Simulation summary

At the r2SCAN+rVV10 level, C22H25NO5S (#1) shows an absolute value of eQV_zz/h at the sulfur nucleus of 29.6 MHz and a highest NQR transition frequency for S of 16.6 MHz. At the HSE06 level, GaGeSe3 (P-31m) shows a calculated direct gap E_g^dir of 1.63 eV and a calculated SOC-corrected band gap of 1.30 eV. At the HSE06 level, KV(CO3)2 (P-1) shows a calculated energy band gap of 3.22 eV. At the r2SCAN level, Fe4Rh5Pt (P4/mmm) shows a real relative permittivity (n² − k²) at 633 nm of 1.4 and an Im(ε) at 633 nm of 28. At the r2SCAN level, the Hf-Pt-In compound HfPt9In2 (#123) shows a N(E_F) with SOC of 0.53 per eV per atom. According to r2SCAN, La2PdGe2 (lanthanum palladium germanide) (#12) has a volume per atom of 24.8 Å^3/atom. According to r2SCAN, the Nb-V-Mo compound Nb6VMo (#139) has a calculated energy band gap of 0.00 eV. According to r2SCAN+rVV10, Bi3AsTe3 (#11) has an energy spacing of the two uppermost valence bands of 0.08 eV. At the r2SCAN level, the Y-Mg-Ag compound YMg3Ag2 (#194) shows a Drude plasma energy ħΩ_p of 4.43 eV, an rms Fermi velocity ⟨v_F²⟩^(1/2) of 4.97 ×10⁵ m/s, a ρ_0λ product of 13.7 ×10⁻¹⁶ Ω m², a ħω_p,min of 4.29 eV, a largest intraband plasma frequency of 4.50 eV and a product of resistivity and electron mean free path along the most favourable axis of 13.3 ×10⁻¹⁶ Ω m². According to r2SCAN, SmCoSi3 (samarium cobalt silicide) (#107) has a R(450 nm) of 54 %, a R(550 nm) of 55 %, a R(633 nm) of 57 % and a R(650 nm) of 58 %. Experiment gives LiSH (phase not stated) a formation enthalpy of -60.1 kcal/mol (298 K). According to r2SCAN, LiSH (Ama2) has an E_f of -0.87 eV/atom. At the r2SCAN + spin-orbit coupling level, AlBi2S4Br (#12) shows a valence-band spin splitting Δ_v of 0.00 meV, a coefficient α of the SOC-induced valence-band spin splitting of 0.00 eV Å, a spin-splitting energy ΔE (CB) of 0.00 meV and a conduction band spin splitting parameter α_c of 0.00 eV Å.